{"formula": "Br2GaI", "sg": "P63/mmc, No. 194", "case": "-1.5% equibiaxial strain in (11-20)", "xc": "TPSS", "calculated VBM–CBM gap [eV]": 1.15}
{"formula": "marcasite-type iron diselenide", "case": "+3% equibiaxial strain in (010)", "experiment": "unstrained FeSe2 (orthorhombic, Pnnm): band gap 1.0 eV", "xc": "r2SCANh", "calculated VBM–CBM gap [eV]": 1.49}
{"formula": "Pb2GeSn", "sg": "Pmm2", "case": "at 4.5 GPa", "xc": "HSEsol", "calculated VBM–CBM gap [eV]": 0.00}
{"formula": "CaGa6", "sg": "P4/mmm, No. 123", "xc": "r2SCAN", "calculated VBM–CBM gap [eV]": 0.00}
{"formula": "BrCl4IRb2Th", "sg": "Cm, No. 8", "xc": "PBEsol", "calculated VBM–CBM gap [eV]": 4.00}
{"formula": "CdZn3S2Se2", "sg": "Amm2", "xc": "PBEsol+D3(BJ)", "calculated VBM–CBM gap [eV]": 1.02}
{"formula": "O5PbTi2", "sg": "Pmmn, No. 59", "xc": "GW (G0W0 from PBE)", "calculated VBM–CBM gap [eV]": 4.50}
{"formula": "ordered NaBa0.25Sr0.75As", "sg": "P-43m, No. 215", "xc": "CAM-B3LYP", "calculated VBM–CBM gap [eV]": 4.29}
{"formula": "Ti3Se4Te2", "sg": "P3m1", "xc": "rVV10", "calculated VBM–CBM gap [eV]": 0.00}
{"formula": "AgHg2BSe4", "sg": "I-4", "xc": "HSE06", "calculated VBM–CBM gap [eV]": 0.66}
{"formula": "F6LaSc", "sg": "Fm-3m, No. 225", "xc": "BEEF-vdW", "calculated VBM–CBM gap [eV]": 6.13}
{"formula": "In3Al2As5", "sg": "R3m", "case": "+4.5% uniaxial strain along [0001]", "xc": "evGW0@r2SCAN", "calculated VBM–CBM gap [eV]": 0.63}